First-principles data

GGA-PBEsol predicts that half-Heusler LuAuSn (P = 3 GPa) (remark: without LO-TO splitting) has a highest optical phonon frequency at Γ of 161 1/cm.

GGA-PBEsol gives a 2D sheet of WMoO6 (remark: doubtful) a valence band maximum below the vacuum level of 8.8 eV.

GGA-PBEsol gives LiAsF6 (space group R-3, no. 148) (-1% axial strain in the [11-20] direction) an ε(0) of 6.

SevenNet-l3i5 (machine-learned potential) gives HgZn4Se3Te2 (space group R3m, no. 160) (remark: without LO-TO splitting) a highest optical phonon frequency at Γ of 202 1/cm.

GGA-PBE gives Sc4AlGaN6 (space group C2/m, no. 12) (+2.4% equibiaxial strain in (001)) a hole conductivity effective mass (directional harmonic mean) of 0.434 mₑ, an energy relative to the unstrained structure of 17.02 meV/atom and a ⟨σ_∥⟩ (tension positive) of 10.45 GPa.

GGA-PBE gives AuCuGe2 (space group P-3m1) (+2% biaxial strain in the (10-10) plane, other dimensions held) a mean distance to the closest neighbouring atom of 2.617 Å, a distance from germanium to the closest atom in its first coordination shell of 2.593 Å and a longest center-to-vertex distance in the Ge coordination polyhedron of 2.763 Å.

PBE0 predicts that wurtzite BP (-0.5% equibiaxial strain in (0001)) has a calculated E_gap of 2.4 eV. When unstrained BP (adamantine, F-43m) is measured, the band gap is 2.0 eV (300 K).

GGA-PBE predicts that HfNbCN (space group C2, no. 5) (remark: doubtful: it includes the strain energy of another functional's geometry) has a formation energy from the elements of -1.1 eV atom⁻¹.

PW91 predicts that Na4Cl3Br (space group I4/mmm, no. 139) (+0.75% equibiaxial strain in (100)) has a calculated smallest direct gap of 4.688 eV.

r²SCAN gives GaAlO3 (space group R32, no. 155) (ordered R32 structure with 12% unlike-atom pairs) (remark: doubtful: it includes the strain energy of another functional's geometry) a formation energy from the elements of -2.7 eV atom⁻¹.

SCAN predicts that TiSi (space group Cmmm) has an average DOS within approximately ±0.2 eV of the Fermi level of 0.551 states/eV per atom.

PBE+D3(BJ) predicts that Al4TeSe2S (space group P3m1, no. 156) (remark: without LO-TO splitting) has a highest optical phonon frequency at Γ of 461 1/cm.

PET-OMAD-S (machine-learned potential) gives Ga2AlAs3 (space group P3m1, no. 156) (-1.6% equibiaxial strain in (10-10)) (remark: without LO-TO splitting) a highest optical phonon frequency at Γ of 368 1/cm.

r²SCAN+rVV10 predicts that PdPtSe2 (space group R3m) has an average DOS within approximately ±0.2 eV of the Fermi level of 0.514 states/eV per atom and a mean carrier speed at the Fermi energy of 6.602 10⁵ m/s.

GFN1-xTB (tight binding) gives SnSi7 (space group P-4m2, no. 115) (at the lattice parameters of GeSi7) an incompressibility of 100 GPa.

GGA-PBE gives MgCd3Zn2O6 (space group P3m1) (P3m1 order with 12% unlike pairs) a density ρ of 5.572 g/cc, a mean distance to the closest neighbouring atom of 2.062 Å, a cell parameter a of 3.445 Å and a c of 34.12 Å.